Ti₄C₃N (Pm3̄m) by HISS => calculated band gap 0.00 eV
HgNi (Pm-3m) by HISS (remark: without LO-TO splitting) => ω_max(Γ) 185 cm⁻¹